DFT results

When tetragonal Sr₂CuAu₃Sb₄ (strontium copper gold antimonide) in P-4m2, tetragonal is calculated with r2SCAN+rVV10, the quadrupole coupling size (Cu) is 5.91 MHz and the highest NQR line (Cu) is 2.96 MHz.
We ran DFT-r2SCAN on tetragonal EuGdMg₂ intermetallic in P4/mmm, tetragonal and found that its quadrupole coupling size (Gd) is 176 MHz, its highest NQR line (Gd) is 88.3 MHz, its field gradient Vzz (Mg) is -0.23 ×10²¹ V/m², its field gradient's asymmetry (Mg) is 0.32, its quadrupole coupling size (Mg) is 1.09 MHz and its highest NQR line (Mg) is 0.321 MHz.
We ran DFT-r2SCAN on tetragonal V₂Ir₃Ga intermetallic in P4/mmm, tetragonal and found that its quadrupole coupling size (Ga) is 12.0 MHz and its highest NQR line (Ga) is 6.01 MHz.
When monoclinic C₁₅H₁₈ClNO₄S in P2₁, monoclinic is calculated with r2SCAN+rVV10, the quadrupole coupling size (S) is 45.5 MHz, the highest NQR line (S) is 24.0 MHz, the field gradient Vzz (Cl) is 35.1 ×10²¹ V/m², the field gradient's asymmetry (Cl) is 0.12, the quadrupole coupling size (Cl) is 69.3 MHz and the highest NQR line (Cl) is 34.7 MHz.
We ran r2SCAN+rVV10 on monoclinic LuBr₂Cl in C2/m, monoclinic and found that its quadrupole coupling size (Br) is 83.8 MHz, its highest NQR line (Br) is 42.1 MHz, its field gradient Vzz (Cl) is -4.85 ×10²¹ V/m², its field gradient's asymmetry (Cl) is 0.42, its quadrupole coupling size (Cl) is 9.59 MHz and its highest NQR line (Cl) is 4.93 MHz.
When ZnTiWO6 in P-31c is calculated with DFT-r2SCAN, the quadrupole coupling size (Ti) is 6.74 MHz, the highest NQR line (Ti) is 1.45 MHz, the field gradient Vzz (W) is 10.7 ×10²¹ V/m², the field gradient's asymmetry (W) is 0.00, the field gradient Vzz (O) is 3.26 ×10²¹ V/m² and the field gradient's asymmetry (O) is 0.46.
When monoclinic K₂LiLaBr₆ (potassium lithium lanthanum bromide) in P2₁/c, monoclinic is calculated with r2SCAN+rVV10, the quadrupole coupling size (Li) is 0.016 MHz, the highest NQR line (Li) is 0.009 MHz, the field gradient Vzz (La) is 1.32 ×10²¹ V/m², the field gradient's asymmetry (La) is 0.58, the quadrupole coupling size (La) is 6.58 MHz and the highest NQR line (La) is 1.36 MHz.
When C8H10Br2Cl4N6O2Pd in P-1 is calculated with r2SCAN+rVV10, the quadrupole coupling size (Br) is 623 MHz and the highest NQR line (Br) is 312 MHz.
When Ni2PdPt in P4/mmm is calculated with DFT-r2SCAN, the quadrupole coupling size (Pd) is 35.6 MHz and the highest NQR line (Pd) is 10.7 MHz.
When tetragonal LaMg₂Ag₂ intermetallic in I4/mmm, tetragonal is calculated with DFT-r2SCAN, the quadrupole coupling size (Mg) is 3.83 MHz, the highest NQR line (Mg) is 1.15 MHz, the field gradient Vzz (Ag) is -5.94 ×10²¹ V/m² and the field gradient's asymmetry (Ag) is 0.00.
We ran DFT-r2SCAN on tetragonal Ti₅Ga₂Sb (titanium gallium antimonide) in I4/mcm, tetragonal and found that its quadrupole coupling size (Sb) is 50.0 MHz and its highest NQR line (Sb) is 14.9 MHz.
When tetragonal BaMnCm₂S₅ in I4/mcm, tetragonal is calculated with DFT-r2SCAN, the quadrupole coupling size (Mn) is 28.8 MHz and the highest NQR line (Mn) is 8.63 MHz.
When trigonal SrMnRhO₆ (strontium manganese rhodium oxide) in P312, trigonal is calculated with DFT-r2SCAN, the quadrupole coupling size (O) is 3.20 MHz and the highest NQR line (O) is 0.899 MHz.
We ran r2SCAN+U on tetragonal ZnNiTiO₄ (zinc nickel titanium oxide) in P4₁22, tetragonal and found that its quadrupole coupling size (Ni) is 2.51 MHz, its highest NQR line (Ni) is 1.26 MHz, its field gradient Vzz (Ti) is -0.76 ×10²¹ V/m², its field gradient's asymmetry (Ti) is 0.08, its quadrupole coupling size (Ti) is 4.54 MHz and its highest NQR line (Ti) is 0.972 MHz.
We ran r2SCAN+U+rVV10 on Mn3I7Br in P3m1 and found that its quadrupole coupling size (Br) is 45.9 MHz and its highest NQR line (Br) is 23.0 MHz.
We ran r2SCAN+rVV10 on MnGaSe3 in Cmc21 and found that its quadrupole coupling size (Ga) is 13.1 MHz and its highest NQR line (Ga) is 7.13 MHz.
We ran DFT-r2SCAN on Mg2Ir2Zn in Immm and found that its quadrupole coupling size (Zn) is 33.6 MHz and its highest NQR line (Zn) is 9.27 MHz.
We ran r2SCAN+rVV10 on triclinic Cs₂TiSe₂S in P-1, triclinic and found that its quadrupole coupling size (S) is 2.92 MHz and its highest NQR line (S) is 1.67 MHz.
When trigonal RbV₂AsO₈ in P-3, trigonal is calculated with DFT-r2SCAN, the quadrupole coupling size (V) is 2.18 MHz, the highest NQR line (V) is 0.468 MHz, the field gradient Vzz (As) is 0.059 ×10²¹ V/m², the field gradient's asymmetry (As) is 0.00, the quadrupole coupling size (As) is 0.444 MHz and the highest NQR line (As) is 0.222 MHz.
When rhombohedral Ba₂Mg₆ZnAl intermetallic in R-3m, rhombohedral is calculated with DFT-r2SCAN, the quadrupole coupling size (Mg) is 7.94 MHz, the highest NQR line (Mg) is 2.36 MHz, the field gradient Vzz (Zn) is 0.74 ×10²¹ V/m², the field gradient's asymmetry (Zn) is 0.00, the quadrupole coupling size (Zn) is 2.19 MHz and the highest NQR line (Zn) is 0.656 MHz.
When tetragonal Y₂MgInN (yttrium magnesium indium nitride) in P4/mmm, tetragonal is calculated with DFT-r2SCAN, the quadrupole coupling size (N) is 1.39 MHz and the highest NQR line (N) is 1.04 MHz.
When tetragonal Sc₃Ni₂Ru intermetallic in P4/mmm, tetragonal is calculated with DFT-r2SCAN, the quadrupole coupling size (Ru) is 49.7 MHz and the highest NQR line (Ru) is 14.9 MHz.
When tetragonal HfZrPd₂Cu₂In₂ in P-4m2, tetragonal is calculated with DFT-r2SCAN, the quadrupole coupling size (Zr) is 0.695 MHz, the highest NQR line (Zr) is 0.209 MHz, the field gradient Vzz (Pd) is 0.58 ×10²¹ V/m², the field gradient's asymmetry (Pd) is 0.91, the quadrupole coupling size (Pd) is 9.21 MHz and the highest NQR line (Pd) is 2.47 MHz.
When tetragonal ScTaSbO₆ in P4₂nm, tetragonal is calculated with DFT-r2SCAN, the quadrupole coupling size (Ta) is 1509 MHz, the highest NQR line (Ta) is 316 MHz, the field gradient Vzz (Sb) is 3.40 ×10²¹ V/m², the field gradient's asymmetry (Sb) is 0.44, the quadrupole coupling size (Sb) is 44.7 MHz and the highest NQR line (Sb) is 12.9 MHz.